Simulation summary

We ran r²SCAN on Al2S2Se [No. 44] and found that its electron effective mass is 0.40 electron masses.

We ran PBEsol+U on AuCu2VSe4 [P-42m] and found that its electron effective mass is 1.99 electron masses.

When ordered InP0.75Sb0.25 [No. 25] is calculated with HSE06, the electron effective mass is 0.06 electron masses.

When LiGaSe2 [No. 156] is calculated with HSE06, the electron effective mass is 0.15 electron masses.

When LiCaAs [No. 187] is calculated with M11-L, the electron effective mass is 0.93 electron masses.

We ran r²SCAN on ordered Rb0.5K0.5Cl [No. 225] and found that its electron effective mass is 0.39 electron masses.

When Na2PbI4 [No. 65] is calculated with TASK, the electron effective mass is 0.64 electron masses.

We ran LDA on Na2GeBr3Cl [No. 38] (remark: doubtful) and found that its electron effective mass is 0.66 electron masses.

We ran TASK on Bi4P2Se3 [No. 164] and found that its electron effective mass is 0.16 electron masses.

When NaSrBi [No. 216] is calculated with LDA, the electron effective mass is 0.11 electron masses.

We ran HLE17 on LiCu3TiS4 [No. 215] and found that its electron effective mass is 2.17 electron masses.

When CaMg5P4 [No. 164] is calculated with PBEsol, the electron effective mass is 0.41 electron masses.

We ran r²SCAN on Cd2HgSSe2 [No. 1] and found that its electron effective mass is 0.06 electron masses.

When Li3Zr3PdPt2Ga3 [Imm2] is calculated with MS-B86bl (remark: doubtful), the electron effective mass is 1.55 electron masses.

When Ga7P3As4 [No. 160] is calculated with PBEsol, the electron effective mass is 0.07 electron masses.

When CaTc2O8 [No. 164] is calculated with vdW-DF2, the electron effective mass is 2.08 electron masses.

When Ba2AsI [R3m] is calculated with r²SCAN, the electron effective mass is 0.59 electron masses.

We ran r²SCAN on PbCd3TeSSe2 [No. 8] and found that its electron effective mass is 0.31 electron masses.

We ran vdW-DF2 on ordered Cs0.5Rb0.5AgS [No. 99] and found that its electron effective mass is 0.19 electron masses.

We ran PBEsol on ordered LiInS1.5Se0.5 [No. 5] and found that its electron effective mass is 0.26 electron masses.

We ran HLE17 on half-Heusler TiRhSb and found that its electron effective mass is 0.65 electron masses.

We ran HSE06+D3(BJ) on I4BrF3 [No. 44] and found that its electron effective mass is 0.63 electron masses.

When MgIn2SnO6 [No. 164] is calculated with SOGGA11, the electron effective mass is 0.20 electron masses.

When InCdBiCl6 [No. 149] is calculated with r2SCAN+SOC, the electron effective mass is 1.36 electron masses.

We ran SG4 on LaSi2TaO8 [No. 119] (remark: doubtful) and found that its electron effective mass is 2.15 electron masses.

When AsSb3STe5 [No. 160] is calculated with optB88-vdW (remark: doubtful: the gap is so narrow that the bands may be inverted), the electron effective mass is 0.23 electron masses.

We ran r²SCAN on Ba4BiTeSBr [No. 119] and found that its electron effective mass is 0.38 electron masses.

We ran PBEsol+D3(BJ) on K2HgTe2 [No. 139] and found that its electron effective mass is 0.32 electron masses.

We ran TM on InSiCN [No. 156] and found that its electron effective mass is 0.22 electron masses.

When Li7O2Cl3 [I4/mmm] is calculated with WC, the electron effective mass is 0.50 electron masses.

We ran PBEsol on LiICl2 [P63/mmc] and found that its electron effective mass is 0.51 electron masses.

When NaSbO2 [C2/c] is calculated with MGGAC, the electron effective mass is 0.40 electron masses.